DFT results

compound & space group & case & experimental value & method & remark & electron affinity [eV] \\
\hline
ScGeBiTe4 & R3m & sheet, 1 layer & - & HSE & doubtful & 4.9 \\
Rb2NaMnH6 & P-3m1 & (11-20) surface, 11.9 Å film & - & revTPSS & - & 1.8 \\
monoclinic Sc$_{5}$Ga$_{2}$N$_{7}$ & C2/m & (100)-oriented surface, slab thickness = 9.8 Å & - & HSE & - & 3.4 \\
orthorhombic ZnVO$_{3}$ & Pnma & (001)-oriented surface, slab thickness = 7.5 Å & - & GGA-PBEsol & - & 4.6 \\
monoclinic YAgSnTe$_{3}$ & P2$_{1}$/m & (001)-oriented surface, slab thickness = 9.4 Å & - & GGA-PBEsol & - & 4.0 \\
alpha-quartz GeO2 & P3121 & (10-11) surface, 3.4 Å film & - & r²SCAN+D3(BJ) & - & 5.8 \\
low cristobalite (silicon dioxide) & - & (001)-oriented surface, slab thickness = 10.6 Å & SiO2 (phase not stated): electron affinity = 0.9 eV & SCAN+rVV10 & - & 4.1 \\
monoclinic Cs$_{2}$Po$_{5}$ & C2/m & (001)-oriented surface, slab thickness = 15.9 Å & - & GGA-PBEsol & - & 3.2 \\
monoclinic WMoS$_{4}$ & Pc & 2D slab, 1-layer & - & MS-PBEl & - & 3.9 \\
thortveitite-type scandium pyrogermanate & C2/m & (110)-oriented surface, slab thickness = 10.3 Å & - & HSEsol & - & 2.6 \\
FeOCl-type zirconium nitride chloride & - & 2D slab, 1-layer & - & r²SCAN+D3(BJ) & - & 4.5 \\
MgBi$_{2}$Te$_{4}$ & - & 2D slab & - & GGA-PBEsol & - & 4.2 \\
trigonal KScSe$_{2}$ & P-3m1 & (10-10)-oriented surface, slab thickness = 13.6 Å & - & HSE & - & 2.8 \\
CuC$_{4}$N$_{2}$H$_{4}$Cl$_{2}$ & - & neutral chlorine vacancy defect (VCl) in a sheet, 26-atom supercell & - & TASK & doubtful & 3.6 \\
monoclinic Ti$_{2}$GeO$_{6}$ & C2/c & (010)-oriented surface, slab thickness = 12.3 Å & - & GGA-PBEsol & - & 3.4 \\
orthorhombic PbCd$_{3}$Se$_{2}$Te$_{2}$ & Amm2 & (010)-oriented surface, slab thickness = 10.1 Å & - & HSE & - & 3.4 \\